Calculated properties

With BEEF-vdW, we obtain for a nanosheet of ScIn2Se4 in R-3m, #166 (1 layer) a cleavage energy of 0.18 J/m2.
Calculations on Zr2Nb2CN in P4mm with DFT-PBEsol yield an electronic density of states near the Fermi level (within about 0.4 eV) of 0.723 states/eV per atom, an arithmetic mean of the Voigt and Reuss shear moduli of 85.72 GPa, a Hill Young's modulus EH of 224.3 GPa, an elastic modulus C11 of 335.1 GPa, an elastic modulus C12 of 157.2 GPa and an elastic modulus C13 of 119.8 GPa.
Calculations on Zn_In in Mg2InGa in P4/mmm, #123 (25% Zn) with DFT-PBEsol yield an electronic density of states near the Fermi level (within about 0.4 eV) of 0.346 states/eV per atom.
Calculations on a (100)-oriented NaLiSeO4 surface in I-4, #82 (7.9 Å film) with HSEsol yield a theoretical band gap of 5.89 eV.
With MACE-MPA-0 (machine-learned potential), we obtain for O substituting for N (site 7 of 8) in InGa7N8 in Pm (1 in 16) a substitutional energy of -1.87 eV.
With DFT (LDA), we obtain for the (100) surface of ScAsTe in P4/nmm (5.8 Å film) a WF of 4.82 eV.
With rMS-RPBEl, we obtain for a sheet of HfZrVS6 in R3 (2 layers) a net magnetization of 0.11 μ_B/atom.
With DFT (LDA), we obtain for V_Br^{0} in MoOBr4 in I4, #79 (30-atom cell, from the pure elements) (remark: doubtful: it includes the strain energy of another functional's geometry) a defect formation enthalpy ΔHf of 2.04 eV.